* an N vacancy near the interface of SiO2 on Si3N4, 5.0 Å into the amorphous Si3N4 from interface 2, at a site bonded to 3 Si: hybrid DFT (HSE06) (remark: one site in one model; a metastable level; this method missed its lab check) +1/0 trap level above the valence band edge of amorphous Si3N4 2.02 eV, E_C − E_t (+1/0, a-Si3N4) 2.43 eV, +1/0 trap level above the valence band edge of amorphous SiO2 4.36 eV, E_C − E_t (+1/0, a-SiO2) 3.12 eV